At the r²SCAN+D3(BJ) level, tetragonal NbVB$_2$ (I4$_1$md, tetragonal) (remark: doubtful: it includes the strain energy of another functional's geometry) shows a formation energy referenced to the I41/amd phases of VB and NbB of 54.20 meV per atom.